DFT results

Compound; Symmetry; Functional; Result
Na2USnTe4; P2/m; r²SCAN+rVV10; magnetic moment on the uranium atom 2.18 Bohr magnetons
Sr2GaTiO6; Fm-3m; r2SCAN; "magnetic moment on the titanium atom -0.04 Bohr magnetons; magnetic moment on the oxygen atom 0.17 Bohr magnetons"
cubic HfFe4Pt; F-43m, no. 216; r2SCAN; "magnetic moment on the hafnium atom -0.43 Bohr magnetons; magnetic moment on the iron atom 2.63 Bohr magnetons; magnetic moment on the platinum atom 0.33 Bohr magnetons"
orthorhombic ZnCrN2; Pna21, no. 33; r2SCAN; magnetic moment on the chromium atom 1.70 Bohr magnetons
G-phase Sc6Ni7Al16; -; r2SCAN; magnetic moment on the scandium atom 0.15 Bohr magnetons
orthorhombic Mn2UPuO8; Cmmm, no. 65; r²SCAN+U; "magnetic moment on the manganese atom 3.72 Bohr magnetons; magnetic moment on the uranium atom 0.22 Bohr magnetons; magnetic moment on the plutonium atom 2.84 Bohr magnetons"
TiFePd4; Cmmm; r2SCAN; "magnetic moment on the titanium atom -0.44 Bohr magnetons; magnetic moment on the iron atom 3.14 Bohr magnetons"
Co2NiGaN; P4/mmm; r2SCAN; "magnetic moment on the cobalt atom 0.99 Bohr magnetons; magnetic moment on the nickel atom 0.06 Bohr magnetons; magnetic moment on the nitrogen atom 0.11 Bohr magnetons"
trigonal Y2MnFeCl2; P3m1, no. 156; r²SCAN+rVV10; "magnetic moment on the manganese atom 2.28 Bohr magnetons; magnetic moment on the iron atom -1.83 Bohr magnetons"
Fe2Al9; P21/c; r2SCAN; magnetic moment on the iron atom 0.44 Bohr magnetons
orthorhombic Cs2Pd3US6; Fmmm, no. 69; r²SCAN+rVV10; magnetic moment on the uranium atom 1.80 Bohr magnetons
monoclinic Tl2CoCr2Se6; C2/m, no. 12; r2SCAN; "magnetic moment on the cobalt atom 0.09 Bohr magnetons; magnetic moment on the chromium atom 2.86 Bohr magnetons"